Simulation summary

formula & symmetry & case & method & remark & result \\
\hline
ruthenium nickel silicide RuNi3Si2 & P-6m2 & - & PET-OMat-S (machine-learned potential) & - & C11 162.2 GPa; C12 377.7 GPa; C13 124.8 GPa; C33 315.0 GPa; C44 11.31 GPa \\
FeMg2Al3Ga3 & P-62m & - & MACE-MPA-0 (machine-learned potential) & - & C11 13.30 GPa; C12 113.9 GPa; C13 29.53 GPa; C33 68.73 GPa; C44 -5.50 GPa \\
cadmium germanide CdGe2 & R-3m & at the lattice parameters of MgGe2 & PET-OMat-S (machine-learned potential) & - & C11 87.28 GPa; C12 47.30 GPa; C13 71.82 GPa; C33 70.52 GPa; C44 10.02 GPa \\
cesium silver cobalt chloride Cs2AgCoCl6 & P-3m1 & - & PET-OMat-S (machine-learned potential) & - & C11 19.19 GPa; C12 6.80 GPa; C13 0.57 GPa; C33 33.70 GPa; C44 -1.76 GPa \\
Ta5Au3 & P4/mmm & - & EAM (force field) & doubtful: it relaxed to a cell whose proportions differ from the given one's by over 8% & C11 281.4 GPa; C12 32.19 GPa; C13 119.2 GPa; C33 189.7 GPa; C44 30.95 GPa \\
Ti-Rh-Ag-Al compound TiRhAgAl & I-4m2 & - & HSE06 & doubtful: the cell is unstable against strain in DFT & C11 125.4 GPa; C12 210.3 GPa; C13 135.4 GPa; C33 216.9 GPa; C44 15.59 GPa \\
vanadium nickel silicide VNi2Si2 & I4/mmm & - & SevenNet-l3i5 (machine-learned potential) & - & C11 151.4 GPa; C12 179.0 GPa; C13 163.5 GPa; C33 293.5 GPa; C44 14.79 GPa \\
Mg-Ta-Ru-Pt compound MgTaRuPt & F-43m & - & PBEsol & doubtful: the cell is unstable against strain in DFT & C11 155.9 GPa; C12 239.8 GPa; C44 97.54 GPa \\